Simulation summary

compound & space group & case & functional & remark & result \\
\hline
gaseous GaMe3(PMe3) & - & name: trimethyl(trimethylphosphine)gallium & G0W0@ωB97X-D3(BJ)//ωB97X-D3(BJ) & not checked against measurements & negative of the energy of occupied level 14 relative to vacuum, counted from the highest, degenerate levels grouped 23.8 eV; negative of the energy of occupied level 15 relative to vacuum, counted from the highest, degenerate levels grouped 25.0 eV \\
GaAlAs$_{2}$ (space group P-4m2) in which Cd replaces 6.25% of the Al atoms (6.8×10²⁰ cm⁻³) & - & long-range-ordered alloy, regularly spaced neutral dopants, constrained to the pristine r2SCAN cell, no SO coupling & TASK on r²SCAN geometries & the same calculation in HSE06 missed its lab check & conductivity effective mass along c for the undoped host with rigid bands at the same hole concentration 0.475 mₑ; optical (conductivity) effective mass of holes normal to the c axis (undoped host, RBA, same carrier density) 0.480 mₑ \\
the gas-phase reaction HfCpCl3 + SiH(OSiH3)3 → HfHCpCl2 + SiCl(OSiH3)3 & - & second reactant: a molecular model of a hydride; surface modeled: silica & ωB97X-D3(BJ) & - & Δ$_{r}$S(298 K, 1 bar) 6.7 J/(mol K) \\
gaseous N2H & - & name: diazenyl radical & CCSD(T)//ωB97X-D3(BJ) & not checked against measurements; the neutral has a lower form; this method's vertical and adiabatic electronic energies are in an impossible order, so at least one is poor & adiabatic electron affinity EA_ad (anion fragments into a weakly bound complex) 1.17 eV \\
plasma-free ALD of Ti$_{5}$Si$_{3}$ on Si/Ti-terminated Ti$_{5}$Si$_{3}$(0001) using Ti(N(CH$_{3}$)$_{2}$)4 followed by Si$_{2}$Cl$_{6}$ and then H$_{2}$ & - & doses: 10 Pa for 2 s then 100 Pa for 10 s then 100 Pa for 10 s, with 5 s purges & a mean-field microkinetic model on RPBE//rev-vdW-DF2 (worse than guessing on published processes) & this model missed its lab check; the model has no sink for the precursor's carbon, so any that stays limits growth; some by-products' volatility is assumed; no growth of Ti5Si3; that may be false, as this functional puts deposition too far uphill & net Si deposition per ALD cycle at 100 °C 0.00 atoms/nm²; net Ti deposition per ALD cycle at 100 °C 0.00 atoms/nm²; net Si deposition per ALD cycle at 200 °C 0.00 atoms/nm²; net Ti deposition per ALD cycle at 200 °C 0.00 atoms/nm² \\
(2×2)-O/Ru(0001) (0.25 ML, hcp hollow) & - & C atom (bonded to 3 H and C; one of 2 alike) of intact adsorbed Hf(MeCp)2Me(OMe), coverage 0.57 × 10¹⁴ cm⁻² & r²SCAN on r²SCAN+rVV10 geometries & at best metastable, as a reacted form is lower & ground-state QTAIM charge of C -0.05 e; QTAIM charge of C in the presence of the core hole, including the hole's charge -1.13 e; core-hole-induced increase in the adsorbate's Bader electron count (overestimates CT) 0.42 \\
amorphous In-Ga-Zn-O (In:Ga:Zn = 1:4:1) & - & Ga atom (bonded to 4 O; 3.47 Å from the defect) at interstitial H (charge -1; as a hydroxyl; nearest metals Ga at 2.4 Å, Zn at 2.4 Å, Ga at 2.5 Å, Ga at 2.5 Å and In at 2.8 Å) & DFT-r2SCAN & such values missed their lab check; a learned potential made the glass; metals trap two of the electrons, and in HSE06 such forms are almost never as stable as charge +1 & ⁷¹Ga NMR quadrupolar coupling parameter C_Q -18.3 MHz; quadrupolar asymmetry parameter η$_{Q}$ 0.30 \\
O interstitial close to the Si(111)/SiO$_{2}$ interface & - & 0.5 Å into Si, measured from interface 2, 2 Si bonds (q = 0), 2 Si bonds (q = -2) & DFT-HSE06 & one site in one model; its depth differs with its charge & net spin moment, q = -2 0.00 μ_B; d$_{min}$ of the O atom (bond to Si, q = -2) 1.656 angstrom; q$_{IAO}$(O), charge state -2 -0.94 e \\
monoclinic zirconium oxide & P2$_{1}$/c & complex of O-site C and Zr-site Sr, q = +2, 3-fold coordinated O site, host O–Zr bond lengths 2.05–2.16 Å & DFT-r2SCAN & - & Bader charge of one O atom 3.1 Å from the defect center -1.35 e; Bader charge of one O atom 3.2 Å from the defect center -1.31 e; net Bader charge of one oxygen atom located 3.4 Å from the center of the defect, for the lower-valued of 2 kinds of site there -1.37 e; partial charge q from Bader analysis of one O atom 3.4 Å away from the defect center, the higher in signed value of 2 types there -1.28 e; Bader charge of one Zr atom 3.4 Å from the defect center 2.62 e; average net Bader charge of 2 zirconium atoms at a distance of 3.9 Å from the defect centre 2.62 e \\
clean (110) surface of RuAl & - & C atom (bonded to 2 C, and to Ru of the surface) of intact adsorbed dicobalt hexacarbonyl tert-butylacetylene, coverage 1.00 × 10¹⁴ cm⁻² & RPBE ΔSCF on r²SCAN+rVV10 geometries & not checked against measurements; partly dissociated, with a bond stretched by over 18%; at best metastable, as a reacted form is lower & core-level C 1s binding-energy shift (relative to C bonded to 2 C and 2 Co in gaseous CCTBA, after adding the adsorbate-free surface's work function) -1.91 eV \\
Co(0001) (clean surface) & - & surface Co atom (bonded to 9 Co, and to C of the adsorbate; 0.1 Å above the adsorbate-free surface's top heavy atom; one of 3 alike) beside reacted AlHMe2 (split into CH3Al (on Co), H (on Co) and CH3 (on Co)), coverage 1.19 × 10¹⁴ cm⁻² & r²SCAN+rVV10 & other products may be lower & lower end of the Co–Co bond-length range 2.42 angstrom; longest Co-Co bond distance 2.49 angstrom; d(Co–C_ads) 2.16 angstrom \\
the reaction RhH(CO)4* → Rh(CO)4* + H* on Rh(111) precovered with 6.0 NH per nm² & - & 1.01 nm² cell & r²SCAN+rVV10//rev-vdW-DF2 & the same calculation in rev-vdW-DF2 missed its lab check on clean surfaces' barriers; a bond is so stretched that an adsorbate may be little more than its pieces; the layer rearranges into a higher form than its reference, and a lower one may exist; an adsorbed state may be short-lived; it may split as it lands; the slab's lower magnetic state isn't used; the top lies below the separated reactants or products & activation energy from the adsorbed reactant -0.04 eV \\
F-43m SiGe host with beryllium incorporated at 3.12% of the germanium lattice positions (7.3×10²⁰ cm⁻³) & - & long-range-ordered alloy, regularly spaced neutral dopants, constrained to the pristine r2SCAN cell, no SO coupling & LAK on r²SCAN geometries & not checked against measurements & E$_{V}$ − E$_{F}$ (undoped host with the same number of holes in jellium) 0.439 eV \\
a-InGaZnO$_{4}$ with 6.9 surface OH sites per nm² & - & band of the O-H stretch of hydrogen-bonded OH bonded to Ga and In (one mode per cell) at the reacting site after the step O-H* + O-MoO2Cl* → (O)2MoO2* + HCl (earlier: MoO2Cl2 binds at O-H and loses Cl as HCl), in-plane cell area of 1.2 nm² & rev-vdW-DF2 & such values missed their lab check in r2SCAN+rVV10; one small patch, and a learned potential made the glass; the product may have lower forms & band position (harmonic approximation) 3294 1/cm \\
HfZrO$_{4}$ (hafnium zirconate) & Pc & complex of O-site N and Hf-site Y, polar orthorhombic phase, Hf and Zr in alternate (001) planes, charge +3, spin 1/2, on the O site with 2 Hf and 1 Zr at a mean 2.11 Å, about C1 symmetry, nucleus: Zr with 6 O at 1.99 to 2.24 Å and 1 N at 2.26 Å, 2.26 Å from the atom with the most spin & DFT-HSE06 & the isotropic part is numerically unsure by about 3 MHz; the isotropic part lacks core polarization & smallest-magnitude principal value of the ⁹¹Zr hyperfine tensor 0.81 MHz; ⁹¹Zr hyperfine interaction tensor eigenvalue of second-largest magnitude 16.9 MHz; zirconium-91 principal hyperfine coupling (largest in magnitude) 18.5 MHz \\
β-Si3N4(0001) with 6.0 NH2 and 6.0 NH per nm² & - & band of the antisymmetric N-H stretch of NH2 bonded to Hf (the higher in wavenumber of 2 such; one mode per cell) at the reacting site after the step N-H* + N-Hf(NH2)3* → (N)2Hf(NH2)2* + NH3 (earlier: HfCl4 binds at N-H and loses Cl as HCl, then NH3 replaces the grafted group's Cl with NH2, releasing HCl (three times)), 1.5 nm² cell & DFT-PBEsol & not checked against measurements; the product may have lower forms & infrared intensity per cell for polarization perpendicular to the surface 0.4 km/mol \\
amorphous Ta$_{2}$O$_{5}$ with an areal OH density of 4.7 groups/nm² & - & reaction O-Ti(NMe2)3* + H2O → O-Ti(NMe2)2(OH)* + HNMe2 (co-reactant's ligand exchange; following O-H* + Ti(NMe2)4 → O-Ti(NMe2)3* + HNMe2; the grafted Ti is bonded to two O and one OH of the surface), A = 1.27 nm² per surface cell & ωB97M-V//r²SCAN+rVV10 & r2SCAN+rVV10 missed its lab check on barriers; a barrierless path may exist; a higher saddle may lie on the way; a lower path may exist; one patch of a glass that a learned potential made; other bonds change too & activation energy from the adsorbed state 0.53 eV; TS energy vs. separated reactants -0.25 eV; activation energy of the reverse reaction starting from the adsorbed products 0.80 eV \\
GaN (gallium(III) nitride) & - & complex of Ga-site B and Ga-site Ca, total magnetic moment 2 μB for q = +1 and 1 μB for q = 0 & HISS & the same atoms are lower as another defect; this method missed its lab check & (0/+1) level relative to the valence band maximum 0.39 eV; (0/+1) level's depth below the conduction band minimum 3.67 eV \\
diffusion of the pair of substitutional As and a vacancy on Si sites along the (113) twin boundary in C54 TiSi2 & - & axis convention a < b < c (shortest to longest) & DFT-r2SCAN & not checked against measurements & migration energy barrier in the [1$\bar{1}$0] direction 1.14 eV; E$_{m}$ in the plane, perpendicular to [1$\bar{1}$0] 1.55 eV; lowest-direction migration energy relative to bulk 0.44 eV; migration barrier in the easiest direction minus the bulk's, plus the segregation energy -1.33 eV \\
interstitial H near the interface of Al2O3 on In-terminated InP(001) & - & 6.1 Å into the InP from interface 2, the lower cation-terminated (001) face of InP against Al2O3, bonded to 1 P at charge +1, bonded to 1 In at charge -1 & TASK & one site in one model; a metastable level in HSE06; the same calculation in HSE06 missed its lab check & +1/0 CTL relative to the InP VBM 1.38 eV \\
one Li atom on free-standing single-layer 1H-MoS$_{2}$ with 2 S vacancies at nearest separation across the two faces, at +6% (tensile) biaxial strain & - & adsorption minimum, periodically repeated 79-atom sheet & HSE06+rVV10 on r²SCAN+rVV10 geometries & - & absolute HOMO level on the vacuum scale, atom side -5.81 eV; lowest unoccupied molecular orbital (LUMO) energy with respect to the vacuum on the atom's side of the sheet -4.96 eV \\
amorphous SiC:H dielectric whose H atomic fraction is 42% (represented by Si$_{40}$C$_{44}$H$_{60}$) & - & reaction Si-CH3 + CH3OH → Si-OCH3 + CH4 of one molecule with one Si-CH3 bond, for one 1.89 Å Si–C bond giving a low product, where the attacked Si has 4 C nearest neighbours and the leaving C has 3 H and 1 Si at 104°, 109° and 122° to the bond & r²SCAN+rVV10 & this method missed its lab check on reaction energies; the glass is a bond-switching model & reaction energy E$_{rxn}$ (w.r.t. the isolated molecule and bare glass, by-product outgassed, negative if downhill) -1.48 eV \\
alpha-aluminium oxide & R$\bar{3}$c & Mo in an interstitial position, charge +1, spin 1/2, about Ci symmetry, nucleus: O with 4 Al at 1.87 to 2.11 Å and 1 Mo at 2.14 Å, 2.14 Å from the atom with the most spin, mean of 2 alike & DFT-HSE06 & - & ¹⁷O isotropic hyperfine coupling constant -0.11 MHz; A$_{dip}$(¹⁷O) (A∥ = A$_{iso}$ + 2A_dip) -2.53 MHz; electric quadrupole interaction constant eQV_zz/h of O-17 1.72 MHz; electric field gradient asymmetry parameter 0.52; N↑ − N↓ in the atom's Voronoi cell 0.019 electrons; atomic p spin population ρ$_{p}$ (PAW sphere) 0.006 electrons \\
the aqueous cleavage of the Si-Si bond of SiH-Si at a corner of a ten-atom cage cut from silicon and capped with H, as on a (111) face (a cluster model of silicon) by water (helped by NH3) & - & 3 further explicit waters, etchant at 1 mol/L, direct path with no adduct & ωB97M-V/SMD//B3LYP-D4 & this method missed its lab check & ΔG(separated reactants → reactant complex) at 25 °C 25.5 kJ mol⁻¹; Gibbs free energy of TS1 (Si–O formation, Si–Si cleavage and H transfer) relative to the separated reactants at 25 °C 79.0 kJ mol⁻¹; ΔG(separated reactants → intermediate) at 25 °C, with the bond cleaved and a new substituent on the central atom 67.4 kJ mol⁻¹; Gibbs free energy of the second transition state (H transfer) relative to the separated reactants at 25 °C 88.8 kJ mol⁻¹; Gibbs free energy of the product complex relative to the separated reactants at 25 °C -11.2 kJ mol⁻¹ \\